Computed values

Sc diffusion via vacancies in PtAl<sub>2</sub> in Fm-3m (occupying the Al lattice site, associated with a missing Al atom) was studied in r2SCAN, where its QTAIM charge of Sc in the ground-state configuration equals 1.64 e, its m_Sc, lowest-energy state equals 0 μB, its defect relaxation volume in the ground state equals 2.1 Å3, its d<sub>min</sub>(Sc-Pt) in the lowest-energy configuration equals 2.60 angstrom and its d<sub>min</sub>(Sc-Al) in the lowest-energy configuration equals 3.03 angstrom.
Sc<sub>Zr</sub> in ZrB<sub>2</sub> in P6/mmm was studied in r2SCAN, where its net Bader charge of scandium equals 1.56 e, its local magnetic moment on Sc equals 0 μB, its relaxation volume equals -1.0 Å3, its shortest Sc-B interatomic distance equals 2.54 angstrom and its shortest Sc-Zr interatomic distance equals 3.16 angstrom.
Within r2SCAN, Sc diffusion via vacancies in TaN in P-6m2 (occupying the Ta lattice site, associated with a missing Ta atom) is found to have a net Bader charge of the Sc atom in the transition state of 1.65 e, a magnetic moment of Sc at the transition state of 0 μB, a saddle-point relaxation volume of -0.4 Å3, a shortest Sc-N interatomic distance at the saddle point of 2.22 angstrom and a shortest Sc-Ta interatomic distance at the saddle point of 2.84 angstrom.
Within r2SCAN, C on O's site next to Sc on Hf's site in HfZrO4 in Pc (polar orthorhombic phase, Hf and Zr in alternate (001) planes, charge +1, on the O site with 2 Hf at 2.04 to 2.13 Å and 1 Zr at 2.17 Å, atom: Sc with 6 O at 2.10 to 2.18 Å and 1 C at 2.24 Å, part of the defect) (remark: the ground state's spin is unsure) is found to have a ground-state Bader charge of Sc of 2.02 e.